Task: estimate the r2SCAN result for cubic TiCoNiZn (space group F$\bar{4}$3m, no. 216).
Answer: bulk elastic modulus 171 GPa

Task: estimate the r2SCAN result for tetragonal TiIrPdZn (space group I$\bar{4}$m2, no. 119).
Answer: bulk elastic modulus 209 GPa

Q: What does r2SCAN+rVV10 give for Ta4MoSe10 (space group Cm)?
A: The bulk elastic modulus is 48 GPa.

Q: What does r2SCAN+rVV10 give for triclinic C$_{18}$H$_{10}$Ca$_{2}$CuO$_{14}$ (space group P$\bar{1}$, no. 2)?
A: The bulk elastic modulus is 30 GPa.

Q: What does r2SCAN+U give for Na3FeO3 (space group Cc)?
A: The bulk elastic modulus is 60 GPa.

Q: What does r2SCAN give for monoclinic Ca$_{6}$AgIn$_{5}$ (space group P2/m, no. 10)?
A: The bulk elastic modulus is 38 GPa.

Q: What does r2SCAN+U give for monoclinic CaV$_{5}$O$_{7}$ (space group P2$_{1}$/c, no. 14)?
A: The bulk elastic modulus is 179 GPa.

Task: estimate the r2SCAN result for tetragonal Ca$_{7}$MgZn$_{2}$ (space group I4/mmm, no. 139).
Answer: bulk elastic modulus 23 GPa

Task: estimate the r2SCAN result for hexagonal LaY$_{2}$In$_{6}$ (space group P6/mmm, no. 191).
Answer: bulk elastic modulus 61 GPa

Q: What does r2SCAN+rVV10 give for monoclinic MnTiTe$_{4}$ (space group C2/m, no. 12)?
A: The bulk elastic modulus is 33 GPa.

Task: estimate the r2SCAN result for orthorhombic Sc$_{2}$GaAl$_{2}$ (space group Amm2, no. 38).
Answer: bulk elastic modulus 87 GPa

Q: What does r2SCAN+U give for orthorhombic V$_{3}$O$_{5}$F (space group Pmn2$_{1}$, no. 31)?
A: The bulk elastic modulus is 188 GPa.

Q: What does r2SCAN give for tetragonal Ti$_{2}$Mn$_{2}$IrPtAl$_{2}$ (space group P$\bar{4}$m2, no. 115)?
A: The bulk elastic modulus is 179 GPa.

Q: What does r2SCAN give for tetragonal CaNiIn$_{5}$ (space group P4/mmm, no. 123)?
A: The bulk elastic modulus is 58 GPa.

Q: What does r2SCAN give for cubic Ce$_{6}$Mg$_{23}$P (space group Fm$\bar{3}$m, no. 225)?
A: The bulk elastic modulus is 40 GPa.

Q: What does r2SCAN give for orthorhombic BaRh$_{2}$Ga$_{2}$ (space group Fddd, no. 70)?
A: The bulk elastic modulus is 81 GPa.

Q: What does r2SCAN give for CuGa2O4 (space group P4122)?
A: The bulk elastic modulus is 195 GPa.

Q: What does r2SCAN give for hexagonal Al$_{3}$BC$_{3}$ (space group P6$_{3}$cm, no. 185)?
A: The bulk elastic modulus is 159 GPa.
Experimentally, Al3BC3 (phase not stated) has a bulk modulus of 123 GPa (ceramic).

Q: What does r2SCAN give for cubic FeRh$_{7}$ (space group Fm$\bar{3}$m, no. 225)?
A: The bulk elastic modulus is 265 GPa.

Task: estimate the r2SCAN result for rhombohedral Ca$_{4}$Mg$_{3}$ (space group R$\bar{3}$, no. 148).
Answer: bulk elastic modulus 24 GPa

Task: estimate the r2SCAN result for cubic MgZrRuIr (space group F$\bar{4}$3m, no. 216).
Answer: bulk elastic modulus 178 GPa

Q: What does r2SCAN give for tetragonal LiCa$_{2}$CuN$_{2}$ (space group P4$_{2}$/mnm, no. 136)?
A: The bulk elastic modulus is 82 GPa.

Task: estimate the r2SCAN result for tetragonal Ti$_{2}$Rh (space group I4/mmm, no. 139).
Answer: bulk elastic modulus 174 GPa

Q: What does r2SCAN give for Y5Cu4In (space group P4/mmm)?
A: The bulk elastic modulus is 72 GPa.